crystal, symmetry, case, theory, remark, "change in relaxed ideal work of fracture per Si atom (energy at the new surface minus that in the bulk, negative if embrittling) [eV]", relative change in relaxed W_sep vs. the pure crystal [%], energy per unit cross-sectional area to cleave into two relaxed surfaces [J/m^2]
alumina (Al2O3), R-3c, "(01-12) cleavage with Si replacing Al atoms at the fracture plane, corundum-type structure, 2.05 Si per nm² or 1 per 2 primitive cells of the plane, neutral cell, cut between atomic planes 1.35 Å apart, with O outermost on both sides", DFT (r2SCAN), not checked against measurements; may depend on the slab's thickness, -2.81, -23.5, 3.01